First-principles data

[r2SCAN+rVV10] V3Te2Se4 (P3m1, no. 156): shortest V–Se bond length = 2.52 angstrom, shortest V–Te bond length = 2.67 angstrom
[DFT (r2SCAN)] K8Au6O (R-3, no. 148): shortest K–O bond length = 2.62 angstrom, nearest-neighbour Au–Au distance = 2.95 angstrom, shortest K–Au bond length = 3.22 angstrom
[DFT (r2SCAN)] Li2BaSnS4 (I-42m, no. 121): shortest Sn–S bond length = 2.40 angstrom, shortest Li–S bond length = 2.54 angstrom, shortest Ba–S bond length = 3.19 angstrom
[r2SCAN+rVV10] KNaZrS3 (C2/c, no. 15): shortest Zr–S bond length = 2.37 angstrom, shortest Na–S bond length = 2.68 angstrom, shortest K–S bond length = 3.39 angstrom
[DFT (r2SCAN)] Ti2Co (I4/mmm): shortest Ti–Co bond length = 2.59 angstrom
[r2SCAN+rVV10] CsGeAt3 (R3m, no. 160): shortest Ge–At bond length = 2.84 angstrom, shortest Cs–At bond length = 4.26 angstrom
[r2SCAN+rVV10] CsBiCuBr5 (C2/c, no. 15): shortest Cu–Br bond length = 2.41 angstrom, shortest Bi–Br bond length = 2.82 angstrom, shortest Cs–Br bond length = 3.48 angstrom
[DFT (r2SCAN)] Pd4Ag7Au (P-1, no. 2): nearest-neighbour Ag–Ag distance = 2.80 angstrom, shortest Pd–Ag bond length = 2.83 angstrom, shortest Pd–Au bond length = 2.83 angstrom